PET-OMat-S (machine-learned potential) gives WMnPd4 [P4/mmm] (remark: not the ground state) a lowest optical phonon at the zone centre (negative if imaginary) of 65.46 cm⁻¹. BLYP gives Ba2IrPtO6 [Fm-3m] a volume of 14.7 Å³/atom.